DFT results

With r²SCANh, we obtain for NaLi3TiO4 (P-43m) a calculated band gap of 6.0 eV.

Calculations on Ca2C (Fm-3m) with r²SCAN+rVV10 yield a formation energy of 0.2 eV per atom.

Calculations on CuAl2-type NiZr2 with r²SCAN yield a bulk modulus of 123 GPa. In the lab, NiZr2 (I4/mcm) shows a bulk modulus of 119 GPa (CuAl2 type (C16), extrapolated to 0 K).

Calculations on hexagonal Pt3Lu2Li (P6_3/mmc) with r²SCAN yield a calculated band gap of 0.0 eV.

Calculations on cubic TaNa3Te4 (P-43m) with r²SCAN+rVV10 yield a formation energy of -0.7 eV per atom.

With r²SCAN, we obtain for orthorhombic Al2MgO4 (Imma) a formation energy of -3.2 eV per atom. Measurements on Al2MgO4 (spinel, Fd-3m) find a formation enthalpy of -553 kcal/mol (298 K).

With GGA-PBE, we obtain for orthorhombic K3PO4 (Cmc2_1) a density of 2.49 g/cm³, an energy above competing phases of 28 meV/atom and a cohesive energy of 4.48 eV/atom. In experiments on K3PO4 (orthorhombic, Pnma), the density is 2.564 g/cm³ (290 K).

Calculations on orthorhombic Mg2SiN3 (Cmc2_1) with r²SCAN yield a density of 2.88 g/cm³, an energy above competing phases of 208 meV/atom, a cohesive energy of 4.70 eV/atom and a states at Fermi level of 0.19 per eV per atom.